DFT results

In2O3 (space group C2/m), at 2 GPa by r²SCAN → maximum first-shell In–neighbour separation r_max 2.455 angstrom, relative change in volume ΔV/V0 -1.110 %
Ni5In2 (space group Cccm), -3% biaxial strain in the (001) plane by r²SCAN → maximum first-shell In–neighbour separation r_max 2.779 angstrom, perpendicular strain ε⊥ along the (001) normal 3.649 %
Pt10CdIn (space group Cmmm) by r²SCAN → maximum first-shell In–neighbour separation r_max 2.845 angstrom
YSc6InN8 (space group C2/m), +3% equibiaxial strain in (001) by r²SCAN → maximum first-shell In–neighbour separation r_max 2.464 angstrom, perpendicular strain ε⊥ along the (001) normal -1.554 %